First-principles data

polar orthorhombic (Pca21) ZrO2 with Y on 12.5% of the cation sites, Ti on 6.25% of the cation sites and compensating vacancies on 3.12% of the O sites (stress-free, one quasi-random Zr26Y4Ti2O62 cell, single domain, axis 1 the long one and 3 along the polarization as counted from fluorite) was studied in r2SCAN+rVV10 (remark: the polar phase is strongly distorted), where its clamped-ion term e33^(0) equals 0.46 C/m2, its e33^int equals -1.06 C/m2 and its C33 (clamped-ion) equals 426 GPa.
the reaction CH3C(C)CC(CH3)CHO* → CH3C(C)CC(CH3)CO* + H* on Ru(10-11) was studied in rev-vdW-DF2 (remark: not checked against measurements), where its reaction energy for separately adsorbed reactants and products equals -0.50 eV.
The etch reaction CaF2(s) + CH3COOH(g) → CaF(CH3COO)(g) + HF(g) of crystalline CaF₂ [Fm-3m] was studied in ωB97M-V//r2SCAN+rVV10 (remark: only r2SCAN+rVV10 has a lab check's verdict), where its energy change of the overall reaction per etched atom equals 4.15 eV.
Within r2SCAN-D4//ωB97X-D3(BJ), gaseous GeCl2(OMe2) (name: dichloro(dimethyl ether)germanium) (remark: not checked against measurements) is found to have a VIE of 9.17 eV, an adiabatic ionization energy (AIE) of 8.52 eV, an adiabatic electron affinity EA_ad (anion fragments into a weakly bound complex) of 1.11 eV and an E(neutral) − E(anion) at the optimised anion geometry (weakly bound fragments) of 1.94 eV.
Within RPBE, diffusion of the Si self-interstitial along the coincidence interface of B20 CoSi(001) with Ru(0001) (coincidence lattice with 5:15 surface cells, θ = 11.6°, ε(Ru) = 2.5%, -1.4%) (remark: the same calculation in r2SCAN missed its lab check; an idealized interface; not relaxed in its magnetic state; the defect's lowest form includes an antisite, and might come apart; the interface was relaxed in a higher electronic state) is found to have a segregation energy relative to the same defect in bulk CoSi (negative = favourable) of -4.64 eV.
Within LAK on r2SCAN geometries, an O atom (bonded to 1 In, 1 Ga and 2 Zn; 3.20 Å from the defect) at an O vacancy (charge 0; the missing O was bonded to 2 In, 1 Ga and 1 Zn; nearest metals Ga at 1.4 Å, In at 2.0 Å, Zn at 2.5 Å, In at 2.7 Å and Zn at 3.2 Å) in amorphous InGaZnO4 (remark: such values missed their lab check; a learned potential made the glass) is found to have a C_Q(¹⁷O) of -3.32 MHz.
Within PBE0-D3(BJ)//ωB97X-D3(BJ), the gas-phase reaction WF6 + Si(NH2)4 → W(NH2)F5 + SiF(NH2)3 (second reactant: a molecular model of an amino group; surface modeled: silicon nitride) (remark: not checked against measurements) is found to have a ΔH_rxn at 298 K of -47.4 kJ mol⁻¹.
Within DFT (PBEsol), wurtzite AlN doped with Be on 6.25% of cation sites and charge-compensated by vacancies on 2.08% of the N sites (zero pressure, single Al₄₅Be₃N₄₇ SQS realization, uniform (no nucleation or domain walls) switching through the layered hexagonal structure) (remark: the same calculation in r2SCAN+rVV10 missed its lab check; real films switch at far lower fields) is found to have an intrinsic coercive field for forward switching, from the steepest slope of the energy path of 24.0 MV/cm and an intrinsic coercive field for backward switching, from the steepest slope of the energy path of 23.8 MV/cm.